Q: What does DSH give for SrMgZnF6 in No. 149 (+1% biaxial strain in the (0001) plane, other dimensions held)?
A: The calculated band gap is 11.83 eV.

Q: What does optB86b-vdW give for SiMnSe4 in No. 12 (+1% biaxial strain in the (100) plane, other dimensions held)?
A: The magnetic moment is 0.47 μB per atom.

Task: estimate the DFT-r2SCAN result for Ag3TeSe4 in No. 65.
Answer: longest distance from Te to its first shell of neighbours 2.804 Å

Task: estimate the DFT-r2SCAN result for Ca2NbO3 in No. 12 (remark: doubtful: the cells may be in different spin or electronic states, so their differences needn't come from the stated change).
Answer: mean distance to the nearest neighbour 2.298 Å, lattice constant a 5.596 Å, lattice constant b 10.23 Å, lattice constant c 3.152 Å and mean distance from the Nb site to its 6 nearest neighbours 2.296 Å

Task: estimate the HSEsol result for BeSiAs2 in No. 38.
Answer: electron effective mass 0.26 electron masses

Q: What does PBE0 give for TiSn2PtSe8 in No. 10 (on the lattice of ZrSn2PtSe8)?
A: The calculated band gap is 1.33 eV.

Q: What does DFT-HSE06 give for Hf2Cu2GeSiAs2 in P-4m2?
A: The formation energy is -0.63 eV per atom.

Task: estimate the rev-vdW-DF2 result for HgP2 in No. 194 (+3% biaxial strain in the (0001) plane, other dimensions held) (remark: doubtful: two programs disagree under rev-vdW-DF2).
Answer: energy relative to the unstrained cell 15.36 meV/atom

Q: What does MGGAC give for KPtH3 in No. 194 (on the lattice of KPdH3) (remark: doubtful)?
A: The density of states within about 0.2 eV of the Fermi level is 0.085 states/eV per atom.

Q: What does DFT-r2SCAN give for Ir5Ni in Amm2 (at 8 GPa)?
A: The lattice constant a is 4.337 Å, the lattice constant b is 2.700 Å, the lattice constant c is 13.85 Å, the density is 20.88 g/cm³, the mean distance to the nearest neighbour is 2.629 Å and the shortest distance from Ir to its first shell of neighbours is 2.607 Å.

Experimentally, Lu2Te3 (Fddd) has a density of 7.8 g/cm³.
Task: estimate the r²SCAN+D3(BJ) result for Lu2Te3 (lutetium sesquitelluride) in No. 166.
Answer: density 6.967 g/cm³, mean distance to the nearest neighbour 2.963 Å, lattice constant a 4.270 Å, lattice constant c 33.17 Å and mean distance from the Te site to its first shell of neighbours 3.038 Å

Q: What does BEEF-vdW give for NaCuSe in No. 194?
A: The formation energy is -0.64 eV per atom.

Task: estimate the vdW-DF-cx result for Hf6Ga2B in No. 123.
Answer: density of states within about 0.2 eV of the Fermi level 0.665 states/eV per atom

Q: What does PET-OMat-S (machine-learned potential) give for Mo2Co3Pt2Ni in No. 119 (remark: without LO-TO splitting)?
A: The highest zone-center phonon is 244 cm⁻¹.

Q: What does SevenNet-0 (machine-learned potential) give for Ca5Au4Pb in No. 123?
A: The formation energy is -0.76 eV per atom.

Q: What does PET-MAD-S 1.6 (machine-learned potential) give for SrPb3Po4 in No. 221 (remark: without LO-TO splitting)?
A: The highest zone-center phonon is 122 cm⁻¹.